Calculations on the (10-11) facet of rhombohedral O3ScY in R-3 (4.5 Å thick layer) with r2SCAN+D3(BJ)-ATM yield a surface energy of 1.65 J/m2.
Calculations on the (100) facet of tetragonal Co3Ta in I4/mmm (5.4 Å thick layer) with DFT (PBEsol) yield a surface energy of 3.24 J/m2.
With SOGGA, we obtain for P on the C site (next to 3 Ti and 3 W) in rhombohedral C5Ti2WZr2 in R3m (1 out of 20) a substitution energy of 0.07 eV.
With MS1, we obtain for the (11-20) facet of trigonal AgAuIn2Ni in P3m1 (8.8 Å thick layer) a work function of 4.40 eV.
With DFT (PBEsol), we obtain for rhombohedral In4PdPt2 in R-3m a lowest optical phonon at the zone centre (negative if imaginary) of 63.64 cm⁻¹.
Calculations on Ca on the Mg site (4-fold site) in hexagonal Ag4Mg6Y in P-6m2 (1 out of 18) with SCAN (remark: doubtful: it includes the strain energy of another functional's geometry) yield a substitution energy of 0.37 eV.
With rVV10, we obtain for Co on the Ti site in 1T-S2Ti (1 out of 9) a density of states within about 0.4 eV of the Fermi level of 0.314 states/eV per atom.
Calculations on the (100) facet of monoclinic PtTe5 in P2/m (5.1 Å thick layer) with hybrid DFT (HSE06) (remark: doubtful: it includes the strain energy of another functional's geometry) yield a surface energy of 0.32 J/m2.